| Compound | Symmetry | Method | Result |
|---|---|---|---|
| alpha-Al2O3 | R-3c | r2SCAN | misfit strain for the best symmetry-preserving match to Si(111) 6.6 %; area of the smallest cell lattice-matched to silicon (111) to within 2% 218 Å²; misfit strain for the best simple symmetry-preserving match to Si(111) 19.1 %; epitaxial strain on Si(111) (best simple match) 19.1 % |
| GaTiFe₂ | Fm3̄m, No. 225 | r2SCAN | misfit strain for the best symmetry-preserving match to Si(111) 5.5 %; area of the smallest cell lattice-matched to silicon (111) to within 2% 205 Å²; misfit strain for the best simple symmetry-preserving match to Si(111) 8.7 %; epitaxial strain on Si(111) (best simple match) 8.7 % |
| Y₄Ba₃O₉ | R32, No. 155 | r2SCAN | misfit strain for the best symmetry-preserving match to Si(111) 9.4 %; misfit strain for the best simple symmetry-preserving match to Si(111) 9.4 %; epitaxial strain on Si(111) (best simple match) 9.4 % |
| NASICON-type AgHf₂P₃O₁₂ | - | r2SCAN | misfit strain for the best symmetry-preserving match to Si(111) 12.8 %; area of the smallest cell lattice-matched to silicon (111) to within 2% 205 Å²; misfit strain for the best simple symmetry-preserving match to Si(111) 12.8 %; epitaxial strain on Si(111) (best simple match) 12.8 % |